DFT results

Compound, Space group, Case, Method, Remark, Result
AlScY2N4, "R3m, No. 160", shear strain of +3% between the [1-100] and [11-20] directions, DFT (PBEsol), -, energy relative to the unstrained structure 3.561 meV per atom; τ 3.170 GPa
Sb3AsSe3, "R3m, No. 160", -1.2% [1-100] uniaxial strain, r2SCAN+rVV10, -, energy relative to the unstrained structure 0.328 meV per atom; uniaxial stress σ (positive in tension) -0.265 GPa
ZrO2, "P42/nmc, No. 137", -0.75% [110] uniaxial strain, rigid-ion Morse (force field), doubtful, energy relative to the unstrained structure 1.250 meV per atom; uniaxial stress σ (positive in tension) -4.857 GPa
paraelectric NbLiO3, -, "ε_biax = +3% in the (0001) plane, all other strains zero", WC, -, energy relative to the unstrained structure 18.17 meV per atom; half-trace of the in-plane stress tensor (compression negative) 8.311 GPa
CdI2-type SnSe2, -, shear strain of +4.5% between the [1-100] and [11-20] directions, MACE-MPA-0+D3(BJ) (machine-learned potential), -, energy relative to the unstrained structure 4.906 meV per atom; τ 1.356 GPa
Hf3ZrO8, P-4m2, -1% biaxial strain in the (100) plane, DFT (r2SCAN), -, energy relative to the unstrained structure 2.429 meV per atom; half-trace of the in-plane stress tensor (compression negative) -3.261 GPa
Cd3PbSe2Te2, "Pm, No. 6", biaxially strained by -1.6% in the (010) plane, SevenNet-l3i5 (machine-learned potential), -, energy relative to the unstrained structure 2.543 meV per atom; half-trace of the in-plane stress tensor (compression negative) -0.704 GPa
Ga3AlO6, "Cm, No. 8", biaxially strained by +1.5% in the (001) plane, PET-MAD-S 1.6+D3(BJ) (machine-learned potential), -, energy relative to the unstrained structure 5.413 meV per atom; half-trace of the in-plane stress tensor (compression negative) 5.601 GPa
TiZrBa2O6, "P4/mmm, No. 123", +2% [001] uniaxial strain, PET-MAD-S 1.6+D3(BJ) (machine-learned potential), -, energy relative to the unstrained structure 4.382 meV per atom; uniaxial stress σ (positive in tension) 4.974 GPa
Pb7SeTe6, C2/m, "+1.6% biaxial strain in the (001) plane, other dimensions held", GFN1-xTB (tight binding), -, energy relative to the unstrained structure 9.909 meV per atom; half-trace of the in-plane stress tensor (compression negative) 3.252 GPa
BaSb2O6, P-31m, +1.6% biaxial strain in the (0001) plane, SevenNet-0 (machine-learned potential), -, energy relative to the unstrained structure 5.777 meV per atom; half-trace of the in-plane stress tensor (compression negative) 3.497 GPa
L21 SnMnNi2, -, biaxially strained by -1.6% in the (111) plane, MACE-MPA-0 (machine-learned potential), -, energy relative to the unstrained structure 6.940 meV per atom; half-trace of the in-plane stress tensor (compression negative) -5.074 GPa
Pd2GeSi, Pmc21, +1% uniaxial strain along [001], MACE-MPA-0 (machine-learned potential), -, energy relative to the unstrained structure 0.651 meV per atom; uniaxial stress σ (positive in tension) 1.331 GPa
In3NPAs, "P3m1, No. 156", "ε_biax = +4.5% in the (0001) plane, all other strains zero", DFT (PBE), doubtful, energy relative to the unstrained structure 36.95 meV per atom
TiHfO4, "P2/c, No. 13", "+1% strain along the [001] axis, no transverse cell relaxation", MACE-MPA-0 (machine-learned potential), -, energy relative to the unstrained structure 1.082 meV per atom; uniaxial stress σ (positive in tension) 3.047 GPa
Zn3Mg2O5, "I-4m2, No. 119", +0.75% [001] uniaxial strain, DFT (PBEsol), -, energy relative to the unstrained structure 0.139 meV per atom; uniaxial stress σ (positive in tension) 0.407 GPa
NbTaAsP, "Imm2, No. 44", "ε_biax = -2.4% in the (100) plane, all other strains zero", DFT (PBEsol), -, energy relative to the unstrained structure 28.22 meV per atom; half-trace of the in-plane stress tensor (compression negative) -11.91 GPa
delafossite RhCuO2, "R-3m, No. 166", "ε_biax = +3% in the (0001) plane, all other strains zero", SevenNet-0 (machine-learned potential), -, energy relative to the unstrained structure 19.78 meV per atom; half-trace of the in-plane stress tensor (compression negative) 8.079 GPa
Mn2STe, "P-6m2, No. 187", shear strain of +3.6% between the [11-20] and [0001] directions, PET-OMat-S (machine-learned potential), -, energy relative to the unstrained structure 2.075 meV per atom; τ 0.964 GPa
InGa2AlSb4, Cm, +0.5% uniaxial strain along [100], DFT (PBE), -, energy relative to the unstrained structure 0.171 meV per atom; uniaxial stress σ (positive in tension) 0.381 GPa
orthorhombic Cu3LaBa2O7, -, biaxially strained by +0.8% in the (001) plane, DFT (PBEsol), -, energy relative to the unstrained structure 1.259 meV per atom; half-trace of the in-plane stress tensor (compression negative) 2.120 GPa
RbCl, "Pm-3m, No. 221", biaxially strained by +2% in the (111) plane, DFT (PBE), -, energy relative to the unstrained structure 1.462 meV per atom; half-trace of the in-plane stress tensor (compression negative) 0.427 GPa
lonsdaleite Ge, -, shear strain of +4.5% between the [1-100] and [0001] directions, PBEsol+SOC, -, energy relative to the unstrained structure 5.373 meV per atom; τ 1.654 GPa
Sn5SSe4, "R-3m, No. 166", biaxially strained by -0.5% in the (0001) plane, DFT (PBEsol), -, energy relative to the unstrained structure 0.349 meV per atom; half-trace of the in-plane stress tensor (compression negative) -0.403 GPa